Simulation summary

- SiH4* → SiH3* + H* reaction on PF3-precovered (3.1 PF3/nm²) RuSi(110) of CsCl type with Ru/Si termination, slab cell with a surface area of 0.97 nm²: optB88-vdW//rev-vdW-DF2 (remark: the same calculation in rev-vdW-DF2 missed its lab check on clean surfaces' barriers) activation barrier from the adsorbed reactant 0.30 eV, reverse activation barrier from the separately adsorbed products 0.48 eV, energy of the transition state relative to the gas-phase reactant -0.81 eV, energy of the transition state less that on the clean surface, both relative to the gas 0.20 eV
- reaction TiCpCl3* → Ti(cyclo[CCHCHCHCH])Cl3* + H* on Al-terminated γ-TiAl(110) precovered with 7.3 CH3 per nm², slab cell with a surface area of 1.37 nm²: optB88-vdW//rev-vdW-DF2 (remark: the same calculation in rev-vdW-DF2 missed its lab check on clean surfaces' barriers; the surface itself rearranges; the layer rearranges into a lower form than its reference; the barrier may be too high, as the path starts above the reactants' lowest state; counts from the reactant's rearranged layer; the top may be too high, as its layer is in a higher form than the reactant's; a lower path, on which other bonds change too, may exist) activation barrier from the adsorbed reactant 2.84 eV